Simulation summary

Task: estimate the r2SCAN result for an O atom (bonded to 2 In and 2 Zn; 2.67 Å from the defect) at an O vacancy holding one H (charge +1; as H on metal; the missing O was bonded to 2 In and 1 Zn; nearest metals Zn at 1.9 Å, In at 2.1 Å, In at 2.3 Å, Ga at 3.2 Å and Ga at 3.3 Å) in a-InGaZnO4 cooled at a rate of 270 × 10¹² K/s (remark: not checked against measurements; a learned potential made the glass; without the cell's charged background, about 0.2 eV higher per unit of positive charge; with the core hole its sign may differ).
Answer: O 1s binding energy shift without final-state effects, relative to the O average in the defect-free film -0.01 eV and initial-state O 1s core-level shift (CLS) from the same atom's binding energy in the pristine structure 0.53 eV

Q: What does r2SCAN give for an O atom (bonded to 3 Zn; to 1 In and 3 Zn without the defect; 1.82 Å from the defect) at interstitial H (charge -1; as a hydroxyl; nearest metals Zn at 2.6 Å, In at 2.7 Å, In at 2.8 Å, Zn at 2.9 Å and Zn at 2.9 Å) in amorphous In-Zn oxide (In:Zn = 1:3) (remark: not checked against measurements; a learned potential made the glass; it may ionize in a larger cell; metals trap two of the electrons, and in HSE06 such forms are almost never as stable as charge +1; without the cell's charged background, about 0.2 eV higher per unit of positive charge; with the core hole its sign may differ)?
A: The O 1s binding energy shift without final-state effects, relative to the O average in the defect-free film is -0.48 eV and the initial-state O 1s core-level shift (CLS) from the same atom's binding energy in the pristine structure is -0.59 eV.

Q: What does r2SCAN give for an O atom (bonded to 3 Ga; 3.15 Å from the defect) at an O vacancy (charge 0; the missing O was bonded to 3 Ga; nearest metals Ga at 1.4 Å, Ga at 1.5 Å, Ga at 2.1 Å, Ga at 3.2 Å and Ga at 3.3 Å) in amorphous Ga-Zn-O with Ga:Zn = 5:1 (remark: not checked against measurements; a learned potential made the glass; with the core hole its sign may differ)?
A: The O 1s binding energy shift without final-state effects, relative to the O average in the defect-free film is -0.46 eV and the initial-state O 1s core-level shift (CLS) from the same atom's binding energy in the pristine structure is -0.08 eV.

Q: What does r2SCAN give for an O atom (bonded to 1 In, 1 Ga and 2 Zn; 3.13 Å from the defect) at interstitial H (charge -1; as a hydroxyl; nearest metals Zn at 2.5 Å, Zn at 2.6 Å, Zn at 2.7 Å, Ga at 2.8 Å and Ga at 2.8 Å) in amorphous multicomponent oxide with In, Ga and Zn cations in a mole ratio of 1:3:6 (remark: not checked against measurements; a learned potential made the glass; metals trap two of the electrons, and in HSE06 such forms are almost never as stable as charge +1; without the cell's charged background, about 0.2 eV higher per unit of positive charge; with the core hole its sign may differ)?
A: The O 1s binding energy shift without final-state effects, relative to the O average in the defect-free film is -0.26 eV and the initial-state O 1s core-level shift (CLS) from the same atom's binding energy in the pristine structure is -0.25 eV.